Formula & Space group & Method & E$_{mix}$ (ref. RbLiZnSe$_2$ and RbLiMgSe$_2$, both I$\bar{4}$m2) [meV per atom] \\
\hline
Rb$_2$Li$_2$MgZnSe$_4$ & C222, #21 & optB86b-vdW & 3.541 \\